Simulation summary

amorphous In-Ga-Zn oxide (In:Ga:Zn = 4:1:1), O atom (bonded to 2 In and 1 Ga; to 3 In and 1 Ga without the defect; 3.48 Å from the defect) at an O vacancy (charge 0; the missing O was bonded to 4 In; nearest metals In at 2.0 Å, In at 2.1 Å, In at 2.5 Å, In at 2.7 Å and Ga at 3.4 Å) by LAK on r²SCAN geometries (remark: such values missed their lab check; a learned potential made the glass; the sign means little, as η is near 1) => NQCC C_Q for ¹⁷O 3.30 MHz
amorphous In-Ga-Zn oxide (In:Ga:Zn = 3:2:1), O atom (bonded to 2 In and 1 Ga; 2.84 Å from the defect) at an O vacancy holding two H (charge +2; as one H on metal and a hydroxyl; the missing O was bonded to 2 In and 2 Ga; nearest metals Ga at 1.7 Å, In at 2.3 Å, In at 2.4 Å, Ga at 2.6 Å and In at 3.5 Å) by HSE06 on r²SCAN geometries (remark: such values missed their lab check; a learned potential made the glass) => NQCC C_Q for ¹⁷O 5.98 MHz
amorphous In-Ga-Zn oxide (In:Ga:Zn = 5:1:3), O atom (bonded to 1 In, 1 Ga and 2 Zn; 3.34 Å from the defect) at interstitial H (charge -1; as a hydroxyl; nearest metals Zn at 2.6 Å, Zn at 2.6 Å, In at 2.6 Å, In at 2.6 Å and Ga at 2.7 Å) by HSE06 on r²SCAN geometries (remark: such values missed their lab check; a learned potential made the glass; metals trap two of the electrons, and in HSE06 such forms are almost never as stable as charge +1; includes a lasting rearrangement of the glass) => NQCC C_Q for ¹⁷O -2.71 MHz
amorphous In-Ga oxide (In:Ga = 1:1), O atom (bonded to 2 In and 1 Ga; 2.31 Å from the defect) at interstitial H (charge -1; as a hydroxyl; nearest metals Ga at 2.6 Å, In at 2.7 Å, In at 2.9 Å, In at 2.9 Å and Ga at 2.9 Å) by HSE06 on r²SCAN geometries (remark: such values missed their lab check; a learned potential made the glass; metals trap two of the electrons, and in HSE06 such forms are almost never as stable as charge +1) => NQCC C_Q for ¹⁷O 6.07 MHz
amorphous InGaZnO_x (In/Ga/Zn molar ratio 10/1/1), O atom (bonded to 2 In and 1 Zn; 3.30 Å from the defect) at an O vacancy holding one H (charge -1; as H on metal; the missing O was bonded to 3 In and 1 Zn; nearest metals In at 2.1 Å, In at 2.1 Å, Zn at 2.2 Å, In at 2.6 Å and Zn at 3.7 Å) by HSE06 on r²SCAN geometries (remark: such values missed their lab check; a learned potential made the glass; it may ionize in a larger cell; metals trap two of the electrons, and in HSE06 such forms are almost never as stable as charge +1) => NQCC C_Q for ¹⁷O -5.53 MHz
amorphous ternary oxide containing indium and gallium in a mole ratio of 2 to 1, O atom (bonded to 2 In and 1 Ga; to 3 In and 1 Ga without the defect; 3.60 Å from the defect) at interstitial H (charge -1; as a hydroxyl; nearest metals In at 2.5 Å, Ga at 2.6 Å, In at 2.6 Å, In at 2.7 Å and In at 3.3 Å) by r2SCAN (remark: such values missed their lab check; a learned potential made the glass; metals trap two of the electrons, and in HSE06 such forms are almost never as stable as charge +1) => NQCC C_Q for ¹⁷O 4.31 MHz, quadrupolar asymmetry parameter η$_{Q}$ 0.74
amorphous Ga-Zn oxide (Ga:Zn = 1:5), O atom (bonded to 1 Ga and 2 Zn; 2.72 Å from the defect) at an O vacancy holding one H (charge -1; as H on metal; the missing O was bonded to 2 Ga and 1 Zn; nearest metals Ga at 1.4 Å, Ga at 1.6 Å, Zn at 1.7 Å, Zn at 3.2 Å and Zn at 3.3 Å) by HSE06 on r²SCAN geometries (remark: such values missed their lab check; a learned potential made the glass; it may ionize in a larger cell; metals trap two of the electrons, and in HSE06 such forms are almost never as stable as charge +1; the sign means little, as η is near 1) => NQCC C_Q for ¹⁷O 4.55 MHz
amorphous In-Ga-Zn oxide (In:Ga:Zn = 1:1:4), O atom (bonded to 1 Ga and 3 Zn; 2.92 Å from the defect) at an O vacancy with one H 3.4 Å away (charge -1; as H on metal; the missing O was bonded to 1 Ga and 2 Zn; the metals nearest to the vacant site are Zn at 1.6 Å, Zn at 1.7 Å, Zn at 2.1 Å, Zn at 2.2 Å and Zn at 3.3 Å) by HSE06 on r²SCAN geometries (remark: such values missed their lab check; a learned potential made the glass; it may ionize in a larger cell; metals trap two of the electrons, and in HSE06 such forms are almost never as stable as charge +1; includes a lasting rearrangement of the glass) => NQCC C_Q for ¹⁷O -2.68 MHz
amorphous InGaZnO_x (In/Ga/Zn molar ratio 1/4/1), O atom (bonded to 1 In and 2 Ga at 1.84 to 2.20 Å), undefected host, quenched structure no. 7 by r²SCAN with semicore states (remark: such values missed their lab check; a learned potential made the glass) => NQCC C_Q for ¹⁷O 5.34 MHz
amorphous ternary oxide containing gallium and zinc in a mole ratio of 1 to 2, O atom (of a hydroxyl; neighbours Ga at 1.87 Å (which has 4 O), Zn at 2.03 Å (4 O); H at 0.976 Å; 0.98 Å from the defect) at interstitial H (charge -1; as a hydroxyl; nearest metals Ga at 2.3 Å, Zn at 2.4 Å, Ga at 2.6 Å, Ga at 2.7 Å and Zn at 2.8 Å) by LAK on r²SCAN geometries (remark: such values missed their lab check; a learned potential made the glass; it may ionize in a larger cell; metals trap two of the electrons, and in HSE06 such forms are almost never as stable as charge +1) => NQCC C_Q for ¹⁷O 6.85 MHz, quadrupolar asymmetry parameter η$_{Q}$ 0.66
amorphous In-Ga oxide (In:Ga = 1:2), O atom (bonded to 1 In and 2 Ga at 1.87 to 2.09 Å), defect-free, quenched sample 5 by r²SCAN with semicore states (remark: such values missed their lab check; a learned potential made the glass) => NQCC C_Q for ¹⁷O 4.02 MHz
amorphous In-Zn oxide (In:Zn = 1:1), O atom (bonded to 3 In and 1 Zn; 3.29 Å from the defect) at interstitial H (charge +1; as a hydroxyl; nearest metals Zn at 2.5 Å, Zn at 2.5 Å, In at 2.6 Å, Zn at 2.9 Å and Zn at 2.9 Å) by HSE06 on r²SCAN geometries (remark: such values missed their lab check; a learned potential made the glass) => NQCC C_Q for ¹⁷O 2.23 MHz